Calculated properties

[ωB97M-V//ωB97X-D3(BJ)] gaseous TiCl(OMe), name: chloro(methoxo)titanium: E(cation//cation) − E(cation//neutral) = -0.28 eV, energy change of the anion on relaxation from the neutral geometry = -0.03 eV
[LAK ΔSCF on r2SCAN geometries] amorphous InGaZnO4 (a-InGaZnO4), O atom (neighbours Ga at 1.94 Å (which has 6 O), Ga at 1.96 Å (5 O), Ga at 1.97 Å (5 O), Zn at 2.25 Å (4 O); 3.95 Å from the defect) at interstitial H (charge -1; as H on metal; nearest metals Ga at 1.7 Å, Zn at 1.7 Å, Ga at 3.0 Å, In at 3.3 Å and Ga at 3.4 Å) (remark: not checked against measurements; a learned potential made the glass; the structure isn't a minimum in HSE06; usually not the lowest form at this charge; without the cell's charged background, about 0.2 eV higher per unit of positive charge): O 1s BE shift vs. mean O BE of the defect-free film = -0.02 eV
[transition-state theory on HSE06-D3(BJ)//r2SCAN+rVV10] Si(001)-(2×1) with all other surface sites capped by Cl, reaction Si2H6(g) → SiH3* + SiH3* (dissociative adsorption) at the two atoms of one dimer (bare Si and bare Si), 2.36 nm² surface cell (remark: r2SCAN+rVV10 missed its lab check on barriers): lg(k/s⁻¹), adsorbed state → TS, at 800 °C = 10.1, lg(k/s⁻¹), adsorbed state → TS, at 1000 °C = 10.4
[r2SCAN+rVV10] Al in place of Hf paired with a vacancy of O at the 180° domain wall on (010) in polar orthorhombic (Pca21) HfO2, with the tetragonal pattern kept and the polar layers in register, charge +1, defect at (0, 0, 0) and (0.25, -0.25, -0.25) of the non-polar parent's cell, 3-fold O site, one defect per 53 Å² of wall: minimum Al bond length at the lowest-energy domain-wall site = 1.83 angstrom, Bader charge of Al at its most stable site at the domain wall = 2.58 e, shortest bond length of Al in the energetically favoured domain = 1.82 angstrom, Bader charge on Al in the energetically favored domain = 2.58 e
[PBEsol on r2SCAN+rVV10 geometries] polar Pca2_1 Hf0.5Zr0.5O2(001) slab between the (110) faces of two molybdenum electrodes shorted together, 8 cation planes thick, ordered alloy, bcc Mo strained to fit the film, abrupt single-domain model, polarization counted from cubic fluorite, with La in place of all the outermost cations and 1/2 O removed for each outermost cation at its top interface, at the top electrode (remark: the same calculation in r2SCAN+rVV10 missed its lab check; includes any change in the interface's bonding): change in electron Schottky barrier height on polarization reversal (P away from minus toward the electrode) = 0.69 eV
[r²SCAN] wurtzite AlN with Mg on 16.7% of the cation sites and Si on 16.7% of the cation sites, (0001) film at +3% biaxial strain, one quasi-random Al32Mg8Si8N48 cell (remark: not checked against measurements): clamped static relative permittivity perpendicular to the c axis = 8.86, static dielectric constant parallel to c at constant strain, ε∥^S = 9.98
[r2SCAN + spin-orbit coupling + Boltzmann transport with a constant mean free path] A15 GaMo3, r2SCAN-relaxed structure (remark: the same calculation in r2SCAN missed its lab check): apparent carrier conc. n_Hall at 295 K (from magnitude of avg. RH) = 2.82 ×10²² cm⁻³, Hall mobility μH at 295 K per nanometer of mean free path = 1.66 cm²/Vs
[HSE06-D3(BJ) on r2SCAN+rVV10 geometries] antiparallel bilayer HfS2 with AbC AcB stacking, under 8 GPa of vertical compressive stress, atomic planes lettered upward, capitals mark anions (remark: not checked against measurements): electrostatic potential difference (vacuum above minus vacuum below) = -10.3 mV
[r2SCAN+rVV10//rev-vdW-DF2] reaction TaCp2* → Ta(cyclo[CCHCHCHCH])(Cp)* + H* on Si-terminated TaSi2(10-12) (remark: this method puts whole depositions too far uphill): energy change of the surface reaction, each species adsorbed on its own = -1.13 eV
[ωB97M-V/C-PCM//B3LYP-D4] aqueous Si-N bond rupture in the Si(OSiH3)3-NHSiH3 cluster model of Si oxynitride with H3PO4 as the etching species, explicit solvation by 3 further H2O, 1 mol dm⁻³ etchant, by an associative mechanism (remark: this method missed its lab check; ωB97M-V's Si-N barriers are far below those from measured etch rates): effective activation Gibbs energy at 25 °C (maximum rise above the lowest preceding minimum, reactants included) = 60.5 kJ/mol, log10(k_Eyring/s⁻¹) per bond at 25 °C with 1 mol/L etchant = 2.2
[rev-vdW-DF2//r2SCAN+rVV10] atomic H adsorbed on hydroxylated α-Al2O3(0001), with 15.3 bridging OH per nm², areal density of adsorbates: 0.73 nm⁻² (remark: not checked against measurements): adsorption energy, defined as E(adsorbate/surface) − E(surface) − E(free adsorbate) = -0.19 eV, adsorption energy using one-half the total energy of free H2 as the zero = 2.24 eV
[r2SCAN-D4//ωB97X-D3(BJ)] gaseous BaMe2, name: dimethylbarium (remark: not checked against measurements): IE_v = 6.47 eV, ionization energy (adiabatic) = 6.09 eV, EA (vertical) = 0.50 eV, adiabatic electron affinity EA_ad = 0.56 eV, vertical detachment energy (VDE) of the anion = 0.57 eV
[ωB97M-V//ωB97X-D3(BJ)] the gas-phase dissociative electron attachment e⁻ + TiCpH → TiCp + H⁻ (remark: not checked against measurements; a ground state's spin is unsure): thermochemical threshold at 0 K = 2.49 eV
[r2SCAN+rVV10] W(110) (clean surface), reaction MoOCl4 → MoOCl3* + Cl*, 1.13 nm² supercell (remark: not checked against measurements): ΔE, separated reactants → adsorbed products, annealed surface = -7.30 eV
[r2SCAN+rVV10] hydroxylated rutile SnO2(110), with 4.7 terminal OH and 4.7 bridging OH per nm², after replacing 4.7 OH per nm² by Cl, removal of one surface atom as SnCl4(g), 1.29 nm² surface cell (remark: not checked against measurements; an upper bound; sensitive to the slab's thickness): energy cost of removal at the easiest site found, with any ligands abstracted from the surface = 7.19 eV
[rev-vdW-DF2] loss of one F atom from adsorbed SiH2F to the surface, forming SiH2* and F*, on Si-terminated WSi2(112) in the tetragonal phase: transition-state F–Si bond length for the bond being broken = 1.73 angstrom, magnitude of the imaginary frequency at the transition state in the rigid-slab approximation = 60 cm^-1, net Bader charge of the adsorbate at the transition state = -0.20 e, ZPE correction to Ea,fwd = -0.02 eV
[r²SCAN] zinc-blende SiGe (F-43m), He migration by the interstitial mechanism, an ordered alloy, path: the lowest for long-range travel, charge 0 (remark: a rival form or path lies close; not checked against measurements): migration volume (positive if pressure raises the barrier) = 2.5 Å3, biaxial strain sensitivity of the activation energy for migration, (001) plane, tension positive = -17 meV/%, lowest (signed) strain coefficient of the migration energy among orientations, under uniaxial tension along [110] = -28 meV/%, max. dE_m/dε over orientations (uniaxial stress ∥ [110], tensile ε > 0) = 12 meV/%
[binary-encounter-Bethe (BEB) theory on Hartree-Fock orbitals with an ωB97M-V threshold] gaseous Ru(CO)4(PMe3), name: tetracarbonyl(trimethylphosphine)ruthenium (remark: not checked against measurements; Hartree-Fock's electronic state may differ from DFT's): maximum of the total ionization cross section σ_ion(E) for electron collisions = 26.8 Å², peak position of the electron-impact ionization cross section = 84 eV
[ωB97X-D3(BJ)] gas-phase reaction Al(CH3)3 + N2H4 → Al(NH2NH)(CH3)2 + CH4: singlet TS entropy relative to isolated reactants (T = 298 K, p = 1 bar) = -162.0 J/(mol K), zero-point energy correction to the activation enthalpy from separated reactants (singlet pathway) = -3.2 kJ/mol
[LC-ωPBE-D3(BJ)/SMD//B3LYP-D4 with no outer waters] aqueous conversion of [Ga(C2H7NO)(H2O)4]³⁺ (octahedral, singlet, ligand bound by 1 alcohol OH and 1 amine N, protonated at coordinated alcohol O) to [Ga(C2H8NO)(OH)(H2O)4]³⁺ (octahedral, singlet, ligand bound by 1 alcohol OH, protonated at amine N and coordinated alcohol O), balanced by liquid water; ligand, in any protonation state: ethanolamine (remark: not checked against measurements): standard free energy change ΔG° at 25 °C = 9.8 kJ/mol
[harmonic transition-state theory on optB88-vdW//rev-vdW-DF2] reaction Ir(EtCp)(cod)* → Ir(cod)* + (EtCp)* on Ir(111) precovered with 0.6 (EtCp) per nm², 1.61 nm² cell, cod: 1,5-cyclooctadiene (remark: the same calculation in rev-vdW-DF2 missed its lab check on clean surfaces' barriers; a lower path, on which other bonds change too, may exist; any barrier to entering the layer is left out; the saddle is mainly another motion than the bond's breaking; may be too fast, as any rise to the separated fragments isn't counted): log10 of the reactive sticking probability at 300 °C, assuming no blocking by the layer = -1.7
[ωB97M-V//r2SCAN+rVV10] RuCp2 adsorbed on hydroxylated wurtzite ZnO(10-10), with 3.0 terminal OH, 3.0 bridging OH and 3.0 H2O per nm², associative (non-dissociative) adsorption at 0.75 nm⁻² (remark: not checked against measurements): adsorption energy, defined as E(adsorbate/surface) − E(surface) − E(free adsorbate) = -0.75 eV
[HSE] 4H-SiC (P63mc), Cd on Si's site, 4H polytype, hexagonal (h) Si site, charge -2 (remark: from a small supercell, whose images affect the defect strongly): smallest eigenvalue of the on-site force-constant matrix of Cd = 16.3 eV/Å², intermediate principal on-site spring constant k_mid of cadmium = 16.7 eV/Å², maximum principal value of the onsite force-constant tensor Φii of the cadmium atom = 16.7 eV/Å²
[harmonic transition-state theory on rev-vdW-DF2] cyclo[C(CHCH)CHCHCHCHCH]* + O* → cyclo[C(CCH)CHCHCHCHCH]* + OH* on Mo(110) (remark: this method missed its lab check on barriers): log10 k_fwd (s⁻¹ per site, unit coverages) at 200 °C = -5.5, log10 k_fwd (s⁻¹ per site, unit coverages) at 300 °C = -2.2, log10 k_fwd (s⁻¹ per site, unit coverages) at 400 °C = 0.2, log10 of the reverse rate coefficient in s⁻¹ per surface site at 300 °C, for unit coverages of the reacting species = 1.6
[r²SCAN] N2_i molecule in a-In-Ga-Zn-O at an In:Ga:Zn atomic ratio of 1:4:1, n-type limit with EF at the CBM, vs. N2 gas (remark: a learned potential made the glass; not checked against measurements; without dispersion): standard deviation σ of ΔEf(q = 0) over sites adjoining voids = 0.44 eV
[harmonic transition-state theory on rev-vdW-DF2] the reaction Ru(chd)(CO)3* + O* → Ru(chd)(CO)2* + CO2* on Ru(10-11), chd: 1,3-cyclohexadiene (remark: this method missed its lab check on barriers; only an estimate, as no saddle converged): log10 k_fwd (s⁻¹ per site, unit coverages) at 200 °C = -4.3, log10 k_fwd (s⁻¹ per site, unit coverages) at 300 °C = -1.2, log10 k_fwd (s⁻¹ per site, unit coverages) at 400 °C = 1.0, log10 of the reverse rate coefficient in s⁻¹ per surface site at 300 °C, for unit coverages of the reacting species = 6.2
[transition-state theory on ωB97M-V//r2SCAN+rVV10] a-SiO2 with a surface OH coverage of 4.1 per nm², reaction O-H* + HfI4 → O-HfI3* + HI at a full inhibitor layer of trimethoxy(propyl)silane (bound by Si(nPr)(OMe)3 + H* → SiC5H13O2* + CH4O; 2.8 per nm²), less one molecule per cell,, 1.45 nm² supercell, gas pressure 10 Pa (remark: not checked against measurements; one patch of a glass that a learned potential made; the slab has a lower form; with estimated vibrations): log₁₀ of the net reaction rate per surface site (s⁻¹) at 150 °C, side reactions ignored = 3.8, log₁₀ of the net reaction rate per surface site (s⁻¹) at 250 °C, side reactions ignored = 3.9, log₁₀ of the net reaction rate per surface site (s⁻¹) at 350 °C, side reactions ignored = 3.9
[r2SCAN+rVV10] MeSH adsorbed on a free monolayer of MoS2, associative (non-dissociative) adsorption at 0.72 nm⁻²: shortest intermolecular-type (nonbonded) S···S distance, adsorbed species to surface = 3.55 angstrom, largest change in carbon-hydrogen bond length on adsorption = 0.002 angstrom, largest change in sulfur-carbon bond length on adsorption = -0.001 angstrom, largest change in sulfur-hydrogen bond length on adsorption = 0.001 angstrom
[r2SCAN on HSE06 geometries] monoclinic HfO2 (#14), interstitial nickel, charge +1, spin 1/2, about Ci symmetry, nucleus: Ni with 4 O at 1.98 to 1.99 Å and 2 Hf at 2.47 to 2.48 Å, part of the defect and with the most spin: spin density integrated over the atom's Voronoi cell = 0.866 electrons
[PBEsol on r2SCAN geometries] amorphous Ta2O5 between TiN(001) electrodes, model's 39 Ti atoms bonded to six N in the electrode in a stack (remark: atoms' shifts narrowly missed their lab check; one small model of the interface): average Ti 2p core-level shift in the initial-state approximation, relative to the mean binding energy inside the electrode = -0.06 eV, min. initial-state Ti 2p BE shift vs. the mean BE inside the electrode = -0.21 eV, upper end of the range of initial-state Ti 2p XPS shifts relative to the mean line within the electrode = 0.08 eV
[r²SCAN] HfO4Si (#141), oxygen–silicon divacancy (V_O–V_Si), charge state -2: net atomic charge from Bader analysis for one Si atom 3.3 Å from the center of the defect = 3.18 e, net atomic charge from Bader analysis for one O atom 3.5 Å from the center of the defect = -1.49 e, q_Bader(O) averaged over 2 atoms 3.7 Å from the defect center = -1.48 e, q_Bader(Hf) averaged over 2 atoms 3.8 Å from the defect center = 2.67 e, net atomic charge from Bader analysis for one O atom 4.1 Å from the center of the defect = -1.49 e, net atomic charge from Bader analysis for one O atom 4.5 Å from the center of the defect = -1.51 e
[RPBE on rescaled r2SCAN geometries] Al (#225), Cu_Al-H_i pair, supercell size: 108 sites (remark: not checked against measurements; takes r2SCAN's k-mesh correction, which is too large for this functional; only an order of magnitude, with no vibrational entropy): log10 of the equilibrium association constant K = [XY]/([X][Y]) in dilute solution at 100 °C (pair and free-solute concentrations per host atom) = 1.7, log10 of the equilibrium association constant K = [XY]/([X][Y]) in dilute solution at 400 °C (pair and free-solute concentrations per host atom) = 1.6